DFT results

| compound | case | functional | closest Al(ads)–Cu(surf) contact [Å] | closest N(ads)–Cu(surf) contact [Å] | adsorbate Al–C bond length [Å] | adsorbate Al–N bond length [Å] | r_max(C–N), adsorbate-internal bonds [Å] | length of the C–C bond in the adsorbed state [Å] |
|---|---|---|---|---|---|---|---|---|
| Al(Me-amd)(CH3)2 adsorbed on Cu(111) | Me-amd: N,N'-dimethylacetamidinate | rev-vdW-DF2 | 2.61 | 2.02 | 1.99 | 2.01 | 1.48 | 1.51 |